Q: What does HSE06 give for O interstitial near the SiO2/Si3N4 interface (depth of 1.9 Å in amorphous SiO2 from interface 1, 2 Si neighbor(s) in charge state +2, 2 Si neighbor(s) in charge state -2) (remark: one site in one model; includes a wider rearrangement of the stack; the defect moves or rebonds away from this site; not converged with the cell's size; this method missed its lab check)?
A: The charge transition level above the a-Si3N4 VBM for +2 → +1, at the fixed geometry of the initial charge state is 1.58 eV, the ionic relaxation energy in charge state +1 after a vertical transition from charge state +2 is 1.32 eV, the charge transition level above the a-Si3N4 VBM for +1 → +2, at the fixed geometry of the initial charge state is -0.38 eV, the ionic relaxation energy in charge state +2 after a vertical transition from charge state +1 is 0.63 eV and the ΔQ between the relaxed geometries of charge states +2 and +1 is 1.6 amu^½ Å.